Gd2CdS4 (space group Fd-3m) by r2SCAN+rVV10 -> net moment 0.00 μB per atom